## (101) surface of α-cristobalite SiO2 with 4.9 Q³ silanols per nm², reaction Si-O-H* + SiH(NMe2)3 → Si-O-SiH(NMe2)2* + HNMe2 (next cycle's ligand exchange; following O-H* + SiCl4 → O-SiCl3* + HCl and then O-SiCl3* + H2O → O-SiCl2(OH)* + HCl and then O-SiCl2(OH)* + H2O → O-SiCl(OH)2* + HCl and then O-SiCl(OH)2* + H2O → O-Si(OH)3* + HCl; the grafted Si is bonded to one O of the surface), slab area 1.63 nm² per cell
HSE06-D3(BJ)//r2SCAN+rVV10 with a ωB97M-V cluster correction results
remark: r2SCAN+rVV10 missed its lab check on barriers
activation barrier (from the adsorbed state): 0.72 eV
transition-state energy (relative to the separated reactants): -0.47 eV
reverse barrier (from the adsorbed products): 0.84 eV
overall barrier (largest rise from any state to a later one, desorption included): 0.72 eV